DFT results

With r2SCAN + SOC, we obtain for cubic LaIn3 [Pm-3m] (r2SCAN structure) a mean Fermi velocity of 8.48 ×10⁵ m/s.